Simulation summary

Crystal, Symmetry, Method, Crystallographic density D_x [g/cm3], Mean NN distance [angstrom], Length of lattice vector a [angstrom], Cell length b [angstrom], Lattice parameter c [angstrom], Sb-site bond length averaged over the 4 nearest neighbours [angstrom]
In4AlSb5, Imm2, r2SCAN, 5.356, 2.771, 4.582, 22.90, 6.471, 2.805